Computed values

According to PBEsol0, a neutral P vacancy (site 2 of 2) in Ga4P3As [Amm2] (32-atom cell) (remark: doubtful) has a net spin moment of the cell of 0.500 μB and a largest spin moment on one atom of 0.053 μB.
According to GGA-PBEsol, Ba substituting for Rb in RbCl [Cmmm] (under -1.2% of biaxial strain in the (110) plane, 25% Ba) (remark: doubtful) has a net spin moment of the cell of 0.472 μB and a largest spin moment on one atom of 0.050 μB.
According to GGA-PBEsol, a substitutional P dopant (P(C)) in a sheet of carbon (on 1 of 32 sublattice sites) has a net spin moment of the cell of 1 μB and a largest spin moment on one atom of 0.075 μB.
At the r²SCAN level, a neutral vacant Sb site (Va(Sb)) in rosiaite-type strontium metaantimonate (cell size N_atoms = 27) shows a net spin moment of the cell of 5 μB and a largest spin moment on one atom of 0.685 μB.
At the GGA-PBEsol level, Ge on the Sb site (Ge(Sb)) in layered perovskite cesium antimony bromide (on 1 of 4 sublattice sites) (remark: doubtful: the moment doesn't fit the electron count, so bands are partly filled on this k-mesh) shows a net spin moment of the cell of 0.556 μB and a largest spin moment on one atom of 0.107 μB.
At the r²SCAN level, Sn on the Sb site (Sn(Sb)) in PbSb2O3S3 [Cm, #8] (on 1 of 6 sublattice sites) shows a net spin moment of the cell of 1 μB and a largest spin moment on one atom of 0.307 μB.
At the GGA-PBE level, Cu substituting for Zn in MgZnO2 [P-4m2] (1 in 8) shows a net spin moment of the cell of 1 μB and a largest spin moment on one atom of 0.572 μB.
At the GGA-PBEsol level, a neutral H interstitial in Rb2MnTe2 [C2/c] (30-atom cell) shows a net spin moment of the cell of 29 μB.
According to GGA-PBEsol, Bi on the Se site (Bi(Se)) (site 3 of 4) in Hf3ZrSe8 [P2/m, #10] (on 1 of 16 sublattice sites) (remark: doubtful) has a net spin moment of the cell of 0.438 μB and a largest spin moment on one atom of 0.191 μB.
According to GGA-PBEsol, Na on the Mg site (Na(Mg)) in MgCoGeO4 [Imma, #74] (on 1 of 4 sublattice sites) (remark: doubtful) has a net spin moment of the cell of 0.000 μB and a largest spin moment on one atom of 2.419 μB.
At the GGA-PBEsol level, a neutral vacant Pb site (Va(Pb)) in lead chloride [Fm-3m, #225] (cell size N_atoms = 24) (remark: doubtful: the moment doesn't fit the electron count, so bands are partly filled on this k-mesh) shows a net spin moment of the cell of 1.579 μB and a largest spin moment on one atom of 0.118 μB.
At the r²SCAN level, a neutral O vacancy (3-fold site) in BaCaTi2O6 [Amm2] (30-atom cell) (remark: doubtful: the moment doesn't fit the electron count, so bands are partly filled on this k-mesh) shows a net spin moment of the cell of 1.782 μB and a largest spin moment on one atom of 0.327 μB.